Simulation summary

Compound  System  Method  Remark  Result
β-Si3N4(0001) with surface densities of 6.0 nm⁻² for NH2 and 6.0 nm⁻² for NH  band of the N-H stretch of hydrogen-bonded NH bonded to two Si (the higher in wavenumber of 2 such; one mode per cell) at the reacting site before the step N-H* + N-Hf(NH2)3* → (N)2Hf(NH2)2* + NH3 (earlier: HfCl4 binds at N-H and loses Cl as HCl, then NH3 replaces the grafted group's Cl with NH2, releasing HCl (three times)), slab model with a cell area of 1.5 nm²  rev-vdW-DF2  -  mean length of the stretching bonds 1.034 Å
OH-terminated α-cristobalite SiO2(101) with 4.9 single Si-OH groups per nm²  band of the O-H stretch of hydrogen-bonded OH bonded to Hf and Si (one mode per cell) at the reacting site before the step O-HfCl3* + H2 → O-HfHCl2* + HCl (earlier: HfCl4 binds at O-H and loses Cl as HCl), slab model with a cell area of 1.6 nm²  rev-vdW-DF2  -  mean length of the stretching bonds 0.990 Å
clean Ru(0001) surface  band of the symmetric Ru-Al stretch of Al bonded to three Ru (one mode per cell) at the reacting site after the step AlMe2* → AlMe* + Me* (earlier: AlMe3 monomer dissociates at its bond to Me), slab model with a cell area of 1.0 nm²  r²SCAN+rVV10  one Me had left the Al atom beforehand, which the equation doesn't show; the product may have lower forms  mean length of the stretching bonds 2.466 Å; Cartesian force constant between the bond's two atoms (along the bond) 4.8 eV/Å²
hydroxylated α-Al2O3(0001) surface with 15.3 bridging OH groups per nm²  band of the symmetric C-H stretch of CH3 bonded to Si (2 modes per cell) at the reacting site before the step O-H* + O-SiMe2(NMe2)* → (O)2SiMe2* + HNMe2 (earlier: SiMe2(NMe2)2 binds at O-H and loses NMe2 as HNMe2), slab model with a cell area of 1.4 nm²  r²SCAN+rVV10  -  mean length of the stretching bonds 1.095 Å; Cartesian force constant between the bond's two atoms (along the bond) 29.9 eV/Å²